[PET-OMAD-S+D3(BJ) (machine-learned potential)] Al3PSb2 (I-4m2, No. 119), -0.5% biaxial strain in the (110) plane: energy relative to the unstrained cell = 0.347 meV/atom, mean in-plane stress, positive in tension = -0.438 GPa
[DFT-PBEsol] Pb4CdSTe4 (R3m, No. 160), +2.4% shear strain between [11-20] and [1-100]: energy relative to the unstrained cell = 1.120 meV/atom, shear stress = 0.494 GPa
[DFT (r2SCAN)] MgCu2SiSeTe3 (Cm, No. 8), +2.25% biaxial strain in the (001) plane, other dimensions held: energy relative to the unstrained cell = 9.651 meV/atom, mean in-plane stress, positive in tension = 2.488 GPa
[DFT (r2SCAN)] BaSrBi2S5 (Cm, No. 8), +1.2% shear strain between [100] and [010]: energy relative to the unstrained cell = 0.328 meV/atom, shear stress = 0.297 GPa
[DFT-PBEsol] Cd3Hg3Se2Te4 (Cm, No. 8), +2.4% uniaxial strain along [010]: energy relative to the unstrained cell = 2.072 meV/atom, uniaxial stress, positive in tension = 0.845 GPa
[DFT (LDA)] AgHS (Aem2, No. 39), -0.75% biaxial strain in the (100) plane (remark: doubtful: it relaxed to a cell whose proportions differ from the given one's by over 8%): energy relative to the unstrained cell = 0.082 meV/atom, mean in-plane stress, positive in tension = -0.124 GPa
[DFT-PBEsol] Ag3SiF7 (Cm, No. 8), +4.5% biaxial strain in the (100) plane (remark: doubtful: a label or description may not fit the structure that was computed): energy relative to the unstrained cell = 8.451 meV/atom, mean in-plane stress, positive in tension = 0.894 GPa
[PET-OMat-S (machine-learned potential)] MnP-type PtGe (Pnma, No. 62), +3% biaxial strain in the (001) plane: energy relative to the unstrained cell = 17.02 meV/atom, mean in-plane stress, positive in tension = 5.046 GPa
[DFT (r2SCAN)] AgZnAsO4 (I-4, No. 82), +1.5% biaxial strain in the (001) plane: energy relative to the unstrained cell = 1.061 meV/atom, mean in-plane stress, positive in tension = 0.755 GPa
[DFT-PBEsol] pyrochlore Lu2Ti2O7, -0.5% biaxial strain in the (001) plane: energy relative to the unstrained cell = 0.715 meV/atom, mean in-plane stress, positive in tension = -2.053 GPa
[EAM (force field)] Zr2Fe2Al (Immm), +1.5% uniaxial strain along [100]: energy relative to the unstrained cell = 0.856 meV/atom, uniaxial stress, positive in tension = 1.141 GPa
[DFT (r2SCAN)] Cu2HgZrSe2Te2 (Fmm2, No. 42), +1% biaxial strain in the (100) plane: energy relative to the unstrained cell = 1.368 meV/atom, mean in-plane stress, positive in tension = 0.803 GPa
[SevenNet-l3i5 (machine-learned potential)] NbIr3 (Pm-3m), +1.5% biaxial strain in the (001) plane: energy relative to the unstrained cell = 7.373 meV/atom, mean in-plane stress, positive in tension = 4.995 GPa
[DFT (r2SCAN)] Th2N2Se (P-3m1, No. 164), -2% uniaxial strain along [1-100]: energy relative to the unstrained cell = 3.769 meV/atom, uniaxial stress, positive in tension = -2.931 GPa
[DFT-PBEsol] orthorhombic AgAlO2, +4.5% uniaxial strain along [001], other dimensions held: energy relative to the unstrained cell = 15.96 meV/atom, uniaxial stress, positive in tension = 8.872 GPa
[PET-OMAD-S (machine-learned potential)] Ca2Rh3As (R-3m), +0.5% biaxial strain in the (0001) plane: energy relative to the unstrained cell = 0.580 meV/atom, mean in-plane stress, positive in tension = 1.075 GPa
[vdW-DF-cx] CuAu-ordered CuAlSe2 (P-4m2, No. 115), -0.8% uniaxial strain along [110]: energy relative to the unstrained cell = 0.194 meV/atom, uniaxial stress, positive in tension = -0.348 GPa
[PET-MAD-S 1.6 (machine-learned potential)] Al4PAs2Sb (R3m, No. 160), +3% uniaxial strain along [0001], other dimensions held: energy relative to the unstrained cell = 8.587 meV/atom, uniaxial stress, positive in tension = 3.817 GPa
[DFT-PBEsol] BeO (P42/mnm), +2.4% biaxial strain in the (100) plane, other dimensions held: energy relative to the unstrained cell = 12.04 meV/atom, mean in-plane stress, positive in tension = 11.20 GPa
[DFT-PBEsol] K2ScSbTe3S (Pm, No. 6), +1.2% uniaxial strain along [001]: energy relative to the unstrained cell = 0.564 meV/atom, uniaxial stress, positive in tension = 0.486 GPa
[N12] ordered Mg0.75Zn0.25O (Pm-3m, No. 221), +1% biaxial strain in the (001) plane: energy relative to the unstrained cell = 1.500 meV/atom, mean in-plane stress, positive in tension = 2.905 GPa
[GFN1-xTB (tight binding)] Al4P3As (P-4m2), -0.8% uniaxial strain along [100]: energy relative to the unstrained cell = 0.414 meV/atom, uniaxial stress, positive in tension = -0.785 GPa
[DFT-PBEsol] post-perovskite MgGeO3 (Cmcm), +1% biaxial strain in the (100) plane, other dimensions held: energy relative to the unstrained cell = 2.517 meV/atom, mean in-plane stress, positive in tension = 4.280 GPa
[SevenNet-0 (machine-learned potential)] NaInSnF6 (P312, No. 149), -0.5% biaxial strain in the (0001) plane: energy relative to the unstrained cell = 0.134 meV/atom, mean in-plane stress, positive in tension = -0.233 GPa
[DFT (LDA)] zinc-blende CdS, +1.6% uniaxial strain along [111]: energy relative to the unstrained cell = 1.288 meV/atom, uniaxial stress, positive in tension = 1.185 GPa
[mBEEF] CsYSnCl6 (P312, No. 149), -2.25% biaxial strain in the (0001) plane, other dimensions held: energy relative to the unstrained cell = 6.629 meV/atom, mean in-plane stress, positive in tension = -1.131 GPa
[DFT-PBEsol] YScIn2N4 (I-4m2, No. 119), +4.5% biaxial strain in the (001) plane: energy relative to the unstrained cell = 36.94 meV/atom, mean in-plane stress, positive in tension = 9.394 GPa
[PBEsol+D3(BJ)] Ga4B2As3Sb3 (P3m1), +0.5% biaxial strain in the (0001) plane: energy relative to the unstrained cell = 0.363 meV/atom, mean in-plane stress, positive in tension = 0.641 GPa
[DFT (r2SCAN)] Rb2LiBi (Cmcm, No. 63), +1% biaxial strain in the (001) plane: energy relative to the unstrained cell = 0.604 meV/atom, mean in-plane stress, positive in tension = 0.230 GPa
[optPBE-vdW] ordered AlP0.5As0.5 (P-4m2, No. 115), +1.2% uniaxial strain along [001]: energy relative to the unstrained cell = 0.786 meV/atom, uniaxial stress, positive in tension = 0.979 GPa
[DFT-PBEsol] Zn3S2Se (P3m1, No. 156), -1.5% biaxial strain in the (0001) plane: energy relative to the unstrained cell = 4.623 meV/atom, mean in-plane stress, positive in tension = -2.315 GPa
[N12] MgHg4STe4 (I-4m2), -0.75% biaxial strain in the (001) plane: energy relative to the unstrained cell = 0.594 meV/atom, mean in-plane stress, positive in tension = -0.309 GPa